Task: estimate the r2SCAN result for FeRh2Cu2 (space group R-3m).
Answer: absorption cross section per unit volume of a small sphere in water from 400 to 700 nm 12 μm²/μm³ and absorption cross section per unit volume of a small sphere in water from 700 to 1350 nm 4.1 μm²/μm³

Task: estimate the r2SCAN result for Y2TaIr4Ge3 (space group P-4m2).
Answer: elastic stiffness C11 230 GPa, elastic stiffness C12 154 GPa, elastic stiffness C13 146 GPa, elastic stiffness C33 264 GPa, elastic stiffness C44 44.9 GPa and elastic stiffness C66 85.3 GPa